Computed values

Q: What does DFT-r2SCAN give for Co3Ni13 (space group Amm2, no. 38)?
A: The log moment slope with log volume is 0.66 and the hydrostatic bulk modulus is 219 GPa.